Bi2 Ti4 W1 (I4/mcm, #140) | r2SCAN (remark: metallic, and in good metals electrons carry most of the heat) | average sound velocity vm: 2.53 km s⁻¹ | maximum sound velocity over all directions: 4.14 km s⁻¹ | minimum acoustic velocity v_min over all propagation directions: 2.07 km s⁻¹ | acoustic impedance Z (polycrystal): 35.3 MRayl | Cahill's glass limit of the phonon thermal conductivity at room temperature: 0.59 W/mK